| compound | space group | case | method | energy of substitution [eV] |
|---|---|---|---|---|
| InAlSb2 | P-4m2 | antimony-site germanium (Ge_{Sb}), 1/16 substitution | PET-MAD-S 1.6+D3(BJ) (machine-learned potential) | 0.7 |
| WMoS2Te2 | P3m1 | tungsten-site bismuth (Bi_{W}), 1/4 substitution | PBE+D3(BJ) | 3.8 |